ScPt3(111) (Pm-3m)/SrMg2N2(0001) (P-3m1) junction | r2SCAN+rVV10 (remark: this method failed a lab check: work of separation) | W_sep: 1.69 J m-2
molybdenum diboride (01-12) (R-3m)/dysprosium(0001) (P6_3/mmc) junction | r2SCAN+rVV10 | W_sep: 3.83 J m-2 | shortest nearest-neighbour distance across the interface: 2.46 Å | CPD: 0.92 eV
tellurium(10-10) (P3_121)/germanium selenide (100) (Pnma) junction | r2SCAN+rVV10 | W_sep: 0.32 J m-2 | shortest nearest-neighbour distance across the interface: 3.42 Å | interface dipole Δ: 0.02 eV
germanium dioxide (10-11) (P3_121)/scandium niobate (010) (P2/c) junction | r2SCAN+rVV10 | W_sep: 0.87 J m-2 | shortest nearest-neighbour distance across the interface: 1.86 Å | interface dipole Δ: 1.03 eV